First-principles data

sX-LDA gives C18H14O2Se2 (space group P-1) a calculated band-gap energy of 0.84 eV.
N12-SX gives SbPOCl₈ (space group Pnma, orthorhombic) (pressurized to 0.5 GPa) a calculated band-gap energy of 3.33 eV.
DFT-LDA gives A15 V₃Co (uniaxial [110] strain of +3%) a calculated band-gap energy of 0.00 eV.
r²SCAN-L predicts that VSnS₂Se₂ (space group P3̄m1, trigonal) has a calculated band-gap energy of 0.00 eV.